PET-MAD-S 1.6 (machine-learned potential) predicts that a neutral Al vacancy in RuPtAl2 in P4/mmm (32-atom cell, from the pure elements) has a formation enthalpy of 3.14 eV.